First-principles data

silicon (Si) (space group Fd-3m, No. 227), interstitial S at the perfect 60° dislocation, Burgers vector 1/2⟨110⟩, line along ⟨110⟩, glide plane (111), core structure: glide set, with a 5/7 ring and its core atoms paired along the line, one defect per 15.4 Å of line by r2SCAN → d_min(S–X) in bulk, X = any neighboring atom, charge state 0 2.10 Å, net charge on the sulfur atom from Löwdin population analysis, for the bulk defect with total charge 0 -0.22 e, defect-induced volume change upon relaxation in the bulk, charge 0 18.8 Å^3